Calculated properties

| Crystal | System | Theory | Remark | Lower limit of log10 of the uptake-rate ratio Cu(111)/SiOCH at 150 °C | Lower limit of log10 of the uptake-rate ratio Cu(111)/SiOCH at 250 °C | Lower limit of log10 of the uptake-rate ratio Cu(111)/SiOCH at 350 °C | Upper bound on log10 of the uptake-rate ratio, Cu(111) to SiOCH, at 150 °C | Upper bound on log10 of the uptake-rate ratio, Cu(111) to SiOCH, at 250 °C | Upper bound on log10 of the uptake-rate ratio, Cu(111) to SiOCH, at 350 °C |
|---|---|---|---|---|---|---|---|---|---|
| adsorbate-free Cu(111) against model SiOCH (methylated a-SiO2, 2.8 Si-bound CH3 and 1.4 OH per square nanometre) | initial uptake of bis(cyclopentadienyl)dimethylhafnium with no inhibitor, partial pressure of the precursor: 10 Pa | transition-state theory on r2SCAN+rVV10 (no better than guessing on published processes) | this method missed its lab check on sticking probabilities; first steps on ideal surfaces, not a film's selectivity; one patch of a glass that a learned potential made; the limits are for a further step that takes 1 s or no time; the slab may have a lower form; this approach missed its lab check on selectivity; uptake on Cu(111) may be too high | -3.9 | -4.3 | -3.4 | 0.8 | 0.8 | 0.9 |